DFT results

HSE06 on r²SCAN+rVV10 geometries run on freestanding (-111)-oriented monoclinic HfO₂ (P21/c) thin film with a thickness of 4 cation layers, bare (remark: not checked against measurements) finished: surface energy (mean of both faces) = 1.12 J/m2, energy relative to the bulk monoclinic (P21/c) phase = 382.2 meV per cation, magnitude of the difference between its faces' vacuum levels = 0.00 eV
r²SCAN+rVV10 run on unsupported (001) nanosheet comprising 4 cationic layers of orthorhombic Pca21-ZrO₂, polar axis c, with 2 H2O taken up on each face and 1 × (H⁺ taken off on the positive face and H⁺ added on the negative face) per 27 Å² cell (remark: not checked against measurements) finished: surface energy (mean of both faces, relative to the crystal and free H2O at 0 K) = -0.20 J/m2, energy relative to the bulk monoclinic (P21/c) phase and free H2O at 0 K = -46.7 meV per cation, energy of the crystal that it was cut from relative to the bulk monoclinic (P21/c) phase = 34.8 meV per cation